| compound | space group | case | theory | remark | substitution energy [eV] |
|---|---|---|---|---|---|
| InGa3S4 | R3m | Zn substituting for Ga (site 1 of 3), 1 in 12 | r²SCAN-L | doubtful: it includes the strain energy of another functional's geometry | 0.8 |
| W-Pd compound WPd₁₂ | No. 204 | Zn replacing Pd, 1 out of 24 | DFT (PBEsol) | - | -1.0 |
| Hf2O | Pnnm | Se substituting for O, 1 in 8 | r²SCAN+D3(BJ) | - | 5.1 |
| barium magnesium silicide BaMg₂Si₂ | No. 139 | Li replacing Mg, 1 out of 10 | hybrid DFT (HSE06) | - | 0.0 |
| yttrium cobalt nickel oxide Y₂CoNiO₆ | No. 148 | Zn replacing Ni, 1 out of 4 | DFT (r2SCAN) | - | -0.4 |
| InAl3B2As6 | P1 | Ge substituting for B (site 1 of 2), 1 in 4 | DFT (PBEsol) | - | -1.2 |
| Fr2NaFeCl6 | Fm-3m | Ti substituting for Fe, 1 in 4 | MS1 | doubtful: it includes the strain energy of another functional's geometry | -3.8 |
| Y₂CS | No. 166 | N replacing C, 1 out of 7 | r²SCAN+D3(BJ) | - | -2.8 |
| D019 SnTi₃ | No. 194 | Na replacing Sn, 1 out of 6 | DFT (r2SCAN) | - | 4.0 |
| ScSnTe | P4/nmm | Ti substituting for Sc, 1 in 8 | DFT (PBEsol) | - | 1.0 |
| zeta′-SnAu₅ | - | In replacing Au (next to 10 Au and 2 Sn), 1 out of 20 | hybrid DFT (HSE06) | doubtful | -0.5 |
| strontium calcium oxide Sr₂CaO₃ | No. 70 | Na replacing Ca, 1 out of 4 | DFT (r2SCAN) | - | 4.7 |
| famatinite-type Cu₃AsSe₄ | - | N replacing Se, 1 out of 16 | PET-MAD-S 1.6 (machine-learned potential) | - | 1.9 |
| Ta-Ru compound Ta₃Ru | No. 223 | Zr replacing Ta, 1 out of 24 | DFT (PBEsol) | - | 0.3 |
| lead zirconium niobium oxide Pb₂ZrNbO₆ | No. 160 | Ag replacing Pb (site 1 of 2), 1 out of 8 | DFT (r2SCAN) | doubtful | 0.0 |
| calcium ruthenium oxide Ca₂Ru₃O₈ | No. 1 | F replacing O (site 7 of 8), 1 out of 16 | DFT (PBEsol) | doubtful | -0.6 |
| SnSi₆C₂Ge₅ | No. 1 | As replacing Ge (site 1 of 5), 1 out of 10 | rev-vdW-DF2 | doubtful: it includes the strain energy of another functional's geometry | 0.4 |
| Mg₄STe₃ | No. 31 | Cl replacing S, 1 out of 4 | hybrid DFT (HSE06) | doubtful: it includes the strain energy of another functional's geometry | 2.1 |
| K-Pt compound K₂Pt | No. 225 | Sr replacing K, 1 out of 16 | DFT (r2SCAN) | - | -0.9 |
| ZrNiCuZn | F-43m | Pt substituting for Ni, 1 in 8 | DFT (r2SCAN) | - | -1.1 |
| Ag₅PO₄Se | No. 129 | Si replacing P, 1 out of 4 | DFT (LDA) | doubtful: it includes the strain energy of another functional's geometry | -0.2 |
| Ba-Zn compound BaZn₂ | No. 74 | Sr replacing Ba, 1 out of 8 | WC | doubtful: it includes the strain energy of another functional's geometry | -0.3 |
| In₈As₇Sb | No. 115 | Si replacing In (next to 3 As and 1 Sb), 1 out of 16 | SG4 | doubtful: it includes the strain energy of another functional's geometry | 1.0 |
| sodium vanadium fluoride Na₃VF₆ | No. 14 | Hf replacing vanadium, 1 out of 4 | r²SCAN+D3(BJ) | - | -2.5 |
| Ruddlesden–Popper Ti₂Sr₃O₇ | No. 139 | Bi replacing Sr (12-fold site), 1 out of 6 | DFT (r2SCAN) | - | 6.2 |
| Sr5Mg4Zn | P4/mmm | Ga substituting for Zn, 1 in 4 | r²SCAN+SOC | doubtful: it includes the strain energy of another functional's geometry | -0.6 |
| Mg-Mo-Ir compound MgMoIr₂ | No. 123 | Pd replacing Ir, 1 out of 16 | r²SCAN+SOC | doubtful: it includes the strain energy of another functional's geometry | 0.0 |
| hafnium niobium titanium carbide Hf₂NbTi₂C₅ | No. 166 | Ag replacing Ti, 1 out of 8 | SCAN+rVV10 | doubtful: it includes the strain energy of another functional's geometry | 7.7 |
| Mn-Fe-Ga compound MnFeGa₁₂ | No. 38 | Al replacing Ga (next to 1 Fe and 10 Ga), 1 out of 24 | PET-MAD-S 1.6 (machine-learned potential) | doubtful: the cells may differ in a second way, such as a distortion that only some of them made, so their differences needn't come from the stated change | -0.3 |
| SnPb₇S₆Se₂ | No. 2 | Cu replacing Pb (next to 5 S and 1 Se), 1 out of 14 | SevenNet-0 (machine-learned potential) | - | 0.9 |
| tin antimonide SnSb₃ | No. 25 | Si replacing Sb (next to 2 Sb and 4 Sn), 1 out of 24 | r²SCAN+SOC | doubtful: it includes the strain energy of another functional's geometry | 0.9 |
| B₄C | No. 8 | As replacing C (site 1 of 3), 1 out of 12 | vdW-DF-cx | doubtful: it includes the strain energy of another functional's geometry | 4.0 |